| compound | space group | theory | result |
|---|---|---|---|
| NiHf2N2 | #139 | DFT-r2SCAN | resistivity times mean free path along worst axis 16.5 ×10⁻¹⁶ Ω m² |
| Y2Ir5InGa2 | P4/mbm | DFT-r2SCAN | resistivity times mean free path along worst axis 30.4 ×10⁻¹⁶ Ω m² |
| MnFe4Si3 | #38 | DFT-r2SCAN | resistivity times mean free path along worst axis 25.4 ×10⁻¹⁶ Ω m²; spin polarisation of current 53 % |
| Ir2CrAl | #139 | DFT-r2SCAN | resistivity times mean free path along worst axis 45.9 ×10⁻¹⁶ Ω m² |
| ordered V2Ga2.5Al0.5 | #83 | DFT-r2SCAN | resistivity times mean free path along worst axis 25.5 ×10⁻¹⁶ Ω m² |
| Y3ZrSb4 | #65 | r2SCAN+rVV10 | resistivity times mean free path along worst axis 28.6 ×10⁻¹⁶ Ω m² |
| Zr5CuIn4 | #123 | DFT-r2SCAN | resistivity times mean free path along worst axis 50.0 ×10⁻¹⁶ Ω m² |
| Pd8CuSi2 | Immm | DFT-r2SCAN | resistivity times mean free path along worst axis 17.0 ×10⁻¹⁶ Ω m² |
| YSc7 | #71 | DFT-r2SCAN | resistivity times mean free path along worst axis 58.9 ×10⁻¹⁶ Ω m² |
| HoOs2Si2 | #139 | DFT-r2SCAN | resistivity times mean free path along worst axis 13.9 ×10⁻¹⁶ Ω m² |
| La3ZnAl2 | #164 | DFT-r2SCAN | resistivity times mean free path along worst axis 26.7 ×10⁻¹⁶ Ω m² |
| Zr6NbZn | #69 | DFT-r2SCAN | resistivity times mean free path along worst axis 17.1 ×10⁻¹⁶ Ω m² |
| La4AgGa2 | #166 | DFT-r2SCAN | resistivity times mean free path along worst axis 28.4 ×10⁻¹⁶ Ω m²; spin polarisation of current 31 % |
| CoTi6N4 | Cmcm | DFT-r2SCAN | resistivity times mean free path along worst axis 24.9 ×10⁻¹⁶ Ω m²; spin polarisation of current 1 % |
| TiNbNi2Si4 | #99 | DFT-r2SCAN | resistivity times mean free path along worst axis 28.0 ×10⁻¹⁶ Ω m²; spin polarisation of current 10 % |
| Y2AsTe | P63/mmc | r2SCAN+rVV10 | resistivity times mean free path along worst axis 153 ×10⁻¹⁶ Ω m² |
| La2Au3Al | #69 | DFT-r2SCAN | resistivity times mean free path along worst axis 18.0 ×10⁻¹⁶ Ω m² |
| Ba2In3Sn2 | C2/m | DFT-r2SCAN | resistivity times mean free path along worst axis 78.3 ×10⁻¹⁶ Ω m² |
| La2Pd4AlSn3 | #115 | DFT-r2SCAN | resistivity times mean free path along worst axis 25.0 ×10⁻¹⁶ Ω m² |
| Mn4Se3S2 | C2/m | DFT-r2SCAN | resistivity times mean free path along worst axis 61.9 ×10⁻¹⁶ Ω m² |
| Pd3PtB2 | #6 | DFT-r2SCAN | resistivity times mean free path along worst axis 22.4 ×10⁻¹⁶ Ω m² |
| Ta3Pd2 | #139 | DFT-r2SCAN | resistivity times mean free path along worst axis 22.8 ×10⁻¹⁶ Ω m² |
| Lu2MgGe2 | #127 | DFT-r2SCAN | resistivity times mean free path along worst axis 42.3 ×10⁻¹⁶ Ω m² |
| Sr2Ga2Ge3 | Cmcm | DFT-r2SCAN | resistivity times mean free path along worst axis 34.4 ×10⁻¹⁶ Ω m² |
| Na3NpTi2S6 | C2/m | DFT-r2SCAN | resistivity times mean free path along worst axis 667 ×10⁻¹⁶ Ω m²; spin polarisation of current 100 % |
| La2Cu3In5 | #72 | DFT-r2SCAN | resistivity times mean free path along worst axis 19.4 ×10⁻¹⁶ Ω m² |
| Ba3Fe2ZrO9 | P-3m1 | r2SCAN+U | resistivity times mean free path along worst axis 108 ×10⁻¹⁶ Ω m²; spin polarisation of current 100 % |
| Sr2Mg5As3N2 | I4/mmm | DFT-r2SCAN | resistivity times mean free path along worst axis 126 ×10⁻¹⁶ Ω m² |
| Pd5CuAu6 | #65 | DFT-r2SCAN | resistivity times mean free path along worst axis 15.1 ×10⁻¹⁶ Ω m² |
| Sc5RhPd2 | #55 | DFT-r2SCAN | resistivity times mean free path along worst axis 36.1 ×10⁻¹⁶ Ω m² |
| Zr4GaSnN2 | P-6m2 | DFT-r2SCAN | resistivity times mean free path along worst axis 23.3 ×10⁻¹⁶ Ω m² |
| WNi6Cu | P4/mmm | DFT-r2SCAN | resistivity times mean free path along worst axis 23.8 ×10⁻¹⁶ Ω m²; spin polarisation of current -13 % |